First-principles data

Ag2GaS4Sr(1 0 0) surface in I-42m, #121, d_slab = 13.5 Å / r2SCAN meta-GGA / electron work function: 6.18 eV
CoHf3Rh2 in P4/mmm, #123 / PET-OMat-S (machine-learned potential) / elastic tensor component C44: 52.55 GPa / VRH Poisson's ratio: 0.367
LuCo2Ge2 in I4/mmm, Ta substituting for Lu, 1 in 5 / r²SCAN+SOC / substitution energy: 2.76 eV
Sr2ZrTaO6 in Fm-3m / HSE06 hybrid DFT / average volume per atom: 13.6 A^3/atom
FeNb5 in Cmmm, #65 / MEAM (force field) / lowest zone-center optical phonon frequency (negative if imaginary): 80.72 1/cm
N4Ti2Zr in Cmcm, #63, tantalum substitutional on titanium (TaTi), 1 in every 12 substituted / GGA-PBEsol / substitution energy: -0.09 eV
CoLa2Si in R3m, #160 / GGA-PBEsol / elastic tensor component C44: 3.46 GPa
AuIrNbV5 in Pmm2, #25 / r2SCAN meta-GGA / average volume per atom: 14.4 A^3/atom